DFT results

We ran DFT (PBEsol) on monoclinic Cd5SSe3Te2Zn in Pm, #6 (remark: doubtful: the gap is so narrow that the bands may be inverted) and found that its mean electron effective mass is 0.05 electron masses.
We ran r2SCAN meta-GGA on a neutral W vacancy (V(W)) (site 3 of 3) in orthorhombic MoTa3W2 in Cmmm, #65 (36-atom supercell) and found that its density of states within about 0.4 eV of the Fermi level is 0.767 states/eV per atom.